{"formula": "rutile-structured GeO2 (110) surface without adsorbates", "case": "etch step F2(g) → F (on 1 Ge) + F (on 1 O) (F2 breaking its F-F bond), cell area 1.07 nm²", "xc": "r²SCAN+rVV10", "remark": "sensitive to the slab's thickness", "ZPE correction to the reactant adsorption energy [eV]": 0.02, "ΔE_ZPE for forming the product from the separated reactants [eV]": 0.06}
{"formula": "bare Co(0001) surface", "case": "reaction B2H6 → H* + B2H5* (dissociative adsorption), 0.84 nm² supercell", "xc": "r²SCAN+rVV10", "zero-point energy correction to the adsorption energy before reaction [eV]": -0.09, "difference in zero-point energy between the product and the separated reactants (product minus reactants) [eV]": -0.09}